Calculated properties

Rh2Pd7 in P-31m
functional: PBEsol
mean atomic volume: 14.3 Å³/atom

Y2NiZn in Fm-3m, Pt substituting for Ni, 1 in 8
functional: r2SCAN
energy of substitution: -2.07 eV

discandium carbide in P-3m1, O on the C site (O_C), 1 in 9
functional: PBEsol
density of states N(E) averaged over approximately EF ± 0.4 eV: 0.852 states/eV per atom

chromium monogermanide in P6/mmm
functional: HISS
density of states N(E) averaged over approximately EF ± 0.2 eV: 0.351 states/eV per atom

BaZn2Sb2 (10-11) in P-3m1, 10.5 Å film
functional: HSE06
IP: 3.90 eV

Ni8Cu3 (100) in C2/m, 7.5 Å film
functional: HSE06
remark: doubtful: it includes the strain energy of another functional's geometry
surface energy γ: 1.48 J/m^2

Ca2Rh in I4/mcm, neutral Ca vacancy, 24-atom cell, Ca-rich
functional: PET-OMAD-S (machine-learned potential)
defect formation enthalpy ΔHf: 1.94 eV

LaZnAs2 in P4/nmm
functional: rev-vdW-DF2
remark: doubtful
density of states N(E) averaged over approximately EF ± 0.2 eV: 0.318 states/eV per atom

Mo3VTe8 in P-6m2, neutral antisite vanadium on the Te sublattice (site 1 of 4), 36-atom cell
functional: B3LYP
remark: doubtful: the moment doesn't fit the electron count, so bands are partly filled on this k-mesh
calculated widest band gap in the vicinity of the Fermi level: 0.349 eV
calculated energy separation between the highest filled and lowest empty states: 0.000 eV
net spin magnetisation per cell: 3 μ_B
highest spin moment of any atom: 1.352 μ_B

SrZnB2O5 in C2, neutral interstitial Ar atom (Ar_i), 27-atom cell, from the pure elements
functional: MACE-MPA-0 (machine-learned potential)
defect formation enthalpy ΔHf: 2.32 eV

MgFe2 in P63/mmc, neutral Fe-on-Mg antisite, 36-atom cell
functional: r2SCAN
avg. 1NN radial relaxation around the defect (+ outward, − inward): -0.046 Å
maximum atomic displacement in the host lattice: 0.057 Å

Ta3Te4 in P63/m
functional: r2SCAN
formation enthalpy: -0.34 eV per atom

Al4PAsSb2 in Cm
functional: MACE-MPA-0 (machine-learned potential)
B0: 66 GPa

tetragonal SiS2 in I-42d, Re substituting for Si, 1 in 8
functional: OFR2
net spin magnetisation per cell: 0.999 μ_B
highest spin moment of any atom: 0.624 μ_B
median optical excitation energy: 5.732 eV

ruthenium dioxide in P42/mnm, Si on the O site (Si_O), 1 in 16
functional: PBEsol
density of states N(E) averaged over approximately EF ± 0.4 eV: 0.658 states/eV per atom

FeRh3Al2 (101) in P4/mmm, 11.2 Å film
functional: HSE06
remark: doubtful: it includes the strain energy of another functional's geometry
surface energy γ: 2.44 J/m^2

Hf5Ge3 in P63/mcm, W substituting for Ge, 1 in 12
functional: BEEF-vdW
density of states N(E) averaged over approximately EF ± 0.4 eV: 0.585 states/eV per atom

In2Ga2N3As (11-20) in R3m, 7.1 Å film
functional: r2SCAN
IP: 5.12 eV

Na2CoSe2 in Ibam, Li on the Co site (Li_Co), 1 in 6
functional: PBEsol
remark: not the ground state
density of states N(E) averaged over approximately EF ± 0.4 eV: 0.618 states/eV per atom
spin polarization near EF: -50.42 %
net spin magnetisation per cell: 15.51 μ_B
highest spin moment of any atom: 2.186 μ_B

Y2BiO2 in I4/mmm, Cr substituting for Bi, 1 in 5
functional: MS-B86bl
density of states N(E) averaged over approximately EF ± 0.4 eV: 0.133 states/eV per atom
spin polarization near EF: 49.16 %
net spin magnetisation per cell: 4.032 μ_B
highest spin moment of any atom: 4.091 μ_B

InGa3Al3As7 in R3m, neutral antisite Al on the As sublattice (Al_As) (site 3 of 7), 42-atom cell, from the pure elements
functional: PET-OMat-S+D3(BJ) (machine-learned potential)
defect formation enthalpy ΔHf: 2.57 eV

Y8Ge5Sn in I-4
functional: r2SCAN
unit-cell parameter a: 8.949 Å
c lattice constant: 8.887 Å

PbMn2Br6, I on the Br site (I_Br) (next to 3 Mn) in a sheet, 1 in 18
functional: PBEsol
E_vac − E_CBM: 4.29 eV

Ni6Co3Cu2Al in Immm
functional: PBEsol
density of states N(E) averaged over approximately EF ± 0.4 eV: 1.142 states/eV per atom
spin polarization near EF: -57.05 %
highest spin moment of any atom: 1.675 μ_B
mixing enthalpy with respect to Immm Ni6Cu5Al and Immm Ni6Co5Al: 39.86 meV/atom